Calculated properties

dielectric-dependent range-separated hybrid r²SCAN gives freestanding 1T-SnS2 monolayer with one Ag adatom (remark: depends on the cell's size; such values missed their lab check) a transition level above valence band (+1/0) of 2.58 eV, a transition level below conduction band (+1/0) of 1.00 eV and a transition level relative to the vacuum level (+1/0) of -5.44 eV.
optB88-vdW//rev-vdW-DF2 gives the reaction Ru(tmm)* → Ru* + tmm* on Al-terminated RuAl(100) (tmm: trimethylenemethane) (remark: the same calculation in rev-vdW-DF2 missed its lab check) an activation barrier from the adsorbed reactant of 1.46 eV.
transition-state theory on optB88-vdW//r²SCAN+rVV10 predicts that the reaction O-H* + Hf(NMe2)4 → O-Hf(NMe2)3* + HNMe2 (Hf(NMe2)4 = tetrakis(dimethylamido)hafnium) at a full inhibitor layer of trimethoxy(propyl)silane (bound by Si(nPr)(OMe)3 + H* → SiC5H13O2* + CH4O; 1.6 per nm²) on amorphous Ta2O5 with 4.7 OH per nm² (1.27 nm² cell, gas at 10 Pa) (remark: not checked against measurements; one patch of a glass that a learned potential made; other bonds change too; the slab has a lower form; with estimated vibrations) has a log10 of the rate constant of the reaction from the adsorbed state in s⁻¹ (250 °C) of 11.0, a log10 of the reverse rate constant in s⁻¹ (250 °C) of 7.4 and a log10 of the reaction probability per collision (250 °C) of 0.0.
RPBE//rev-vdW-DF2 gives the reaction Ru(CH2CHCHCH2)(PhEt)* → Ru(CH2CHCHCH)(PhEt)* + H* on Ru(0001) precovered with 10.1 H per nm² (1.59 nm² cell, PhEt: ethylbenzene) (remark: the barrier may be far too high, as the path may not begin at the reactant's lowest pose; the search may have missed a lower arrangement of the layer) an activation barrier from the adsorbed reactant of 1.26 eV, an energy of the transition state relative to the gas-phase reactant of 1.28 eV and an energy of the transition state less that on the clean surface, both relative to the gas of 0.84 eV.
PBEsol ΔSCF on r²SCAN+rVV10 geometries gives a Cl atom (in Cl2HSi; bonded to Si; accepting an H bond from O; one of 2 alike) of the adsorbed product of the step O-H* + SiHCl3 → O-SiHCl2* + HCl on hydroxylated α-Al2O3(0001), with 15.3 bridging OH per nm² (coverage 0.73 per nm²) (remark: not checked against measurements; the product may have lower forms) a core-level Cl 2p3/2 binding-energy shift (relative to Cl bonded to Si in gaseous SiHCl3) of -2.51 eV.
RPBE on PBEsol geometries predicts that Au on Mo's site at the 1/2⟨111⟩ 71° mixed dislocation in Mo (Im-3m) (Burgers vector 1/2⟨111⟩, line along ⟨111⟩, glide plane (110), one defect per 8.1 Å of line) (remark: the same calculation in r2SCAN missed its lab check in other metals) has a binding energy to the dislocation (positive if they attract) of 1.02 eV.
PBEsol on r²SCAN geometries predicts that Zn on C's site in TiC (Fm-3m) (rich limits set by the pure elements or spontaneous vacancies, ignoring other compounds) (remark: not checked against measurements) has a solution energy (Ti-rich, Zn from bulk Zn) of 2.64 eV and a solution energy (C-rich, Zn from bulk Zn) of 3.31 eV.
HSE06 predicts that cubic ZrCu5 (F-43m) (geometry optimized at the r²SCAN level) has a mean Fermi velocity of 4.93 ×10⁵ m/s.
LC-ωPBE-D3(BJ)/SMD//B3LYP-D4 predicts that the aqueous cleavage of the Si-Si bond of SiH(OH)-Si on an edge of a ten-atom cage cut from silicon and capped with H, as on a (100) face (a cluster model of silicon) by water (3 further explicit waters, in pure water, direct path with no adduct) (remark: this method missed its lab check; the change with temperature is unreliable) has a log10 of the Eyring rate per bond in s⁻¹ (80 °C, in pure water) of -2.2 and a log10 of the Eyring rate per bond in s⁻¹ (160 °C, in pure water) of -1.1.
ωB97X-D3(BJ) gives the transition state of the gas-phase oxidative addition Rh(Me-amd)(CO) + H2O → RhH(Me-amd)(OH)(CO) (singlet path; Me-amd: N,N'-dimethylacetamidinate) a O-H distance (breaking bond) of 1.53 Å, a O-H Mayer bond order (breaking bond) of 0.31, a Rh-O distance (forming bond) of 2.04 Å, a Rh-O Mayer bond order (forming bond) of 0.58, a Rh-H distance (forming bond) of 1.53 Å and a Rh-H Mayer bond order (forming bond) of 0.75.
RPBE//r²SCAN+rVV10 gives the reaction H(surface) + 1/2 Br2(g) → Br(surface) + 1/2 H2(g) on Si0.5Ge0.5(100)(2×1) with one H per dimer atom, after H-to-Br exchange of 4.9 H/nm² (1.23 nm² surface cell) (remark: r2SCAN+rVV10 missed its lab check on metals; one random arrangement of the alloy) a mean reaction energy (from zero up to this coverage) of -1.10 eV.
r²SCAN+rVV10 gives the reaction P-O + NH3 → P-NH2 + H-O of one molecule with one P-O bond in phosphosilicate glass (P/Si molar ratio 0.125, simulated as Si32P4O74) (one site selected for a low-lying product, d(P–O) = 1.58 Å, ∠P–O–Si = 147°, attacked P with 4 O neighbors, leaving O with 1 P and 1 Si) (remark: this method missed its lab check on reaction energies; the glass is a bond-switching model) a free energy of reaction (each gas at 1 bar, 25 °C) of 0.02 eV, a free energy of reaction (each gas at 1 bar, 400 °C) of 0.65 eV and a free energy of reaction (each gas at 1 bar, 900 °C) of 1.45 eV.
RPBE//rev-vdW-DF2 predicts that CH3CH(CH2)NCHCHNCH(CH3)CH3 on Ni-terminated δ-Ni2Si(100), axes b < a < c (remark: the same calculation in rev-vdW-DF2 missed its lab check) has a formation energy (against CH4(g), NH3(g) and H2(g)) of 10.05 eV.
r2SCAN predicts that B migration by the interstitial mechanism in rutile SnO2 (P42/mnm) (path: the lowest for long-range travel along one line, charge +3) (remark: not checked against measurements) has a lowest principal value of the saddle's elastic dipole less the ground state's orientation average (positive if it expands the crystal) of -3.1 eV, a middle principal value of the saddle's elastic dipole less the ground state's orientation average (positive if it expands the crystal) of -2.4 eV and a highest principal value of the saddle's elastic dipole less the ground state's orientation average (positive if it expands the crystal) of 7.6 eV.
LDA + Landauer transport gives the fcc Ir(111) / about 10 Å of melt-quenched Ti2ON / fcc Ir(111) junction (the lowest in energy of 3 small samples, listed from the bottom up, close-packed rows parallel, the two leads aligned) (remark: the same calculation in r2SCAN missed its lab check on sharp joins of pure metals; a learned potential made the glass; its magnetic state is unsure) a specific resistance of 5.01 fΩ m², a mean electron reflection probability of 90.7 % and a Landauer conductance per area of 0.1809 ×10¹⁵ S/m².
HSE06 on r²SCAN geometries predicts that a Zn atom (bonded to 4 O; 3.86 Å from the defect) at interstitial H (charge -1; as H on metal; nearest metals Zn at 1.7 Å, Zn at 1.9 Å, Zn at 2.3 Å, Zn at 2.6 Å and Zn at 3.1 Å) in a-InZnO (In:Zn = 1:5) (remark: such values missed their lab check; a learned potential made the glass; usually not the lowest form at this charge) has a quadrupole coupling C_Q of ⁶⁷Zn of 29.8 MHz.